Calculated properties

We ran r2SCAN+rVV10 with HSE06 band edges on the Cl_Se defect in gallium(II) selenide in C2/m (site 4i at 0.04 0 0.33) and found that its zero-phonon line for hole capture in charge state -1 is 1.38 eV, its d_FC (hole capture, initial charge state -1) is 0.85 eV, its average phonon energy for hole capture in charge state -1 is 15 meV, its Huang–Rhys factor S (lower bound, hole capture, q = -1) is 57.6, its classical barrier for nonradiative hole capture in charge state -1 is 0.08 eV and its PL peak position for radiative hole capture by the -1 charge state is 0.53 eV.
When the LaCr₂Al₂₀(111) surface in Fd3̄m (La-terminated, with 3 Al beneath) is calculated with DFT (r2SCAN), the vacuum work function is 3.4 eV.